## amorphous HfO2 with 6.7 F per nm², surface O atom (bonded to 3 Hf; 2.7 Å below the surface's top heavy atom; one of 12 alike)
r2SCAN+rVV10 results
remark: one small patch, and a learned potential made the glass; the surface is metastable, as it has a lower form
shortest bond length O-Hf: 2.05 Å
longest bond length O-Hf: 2.25 Å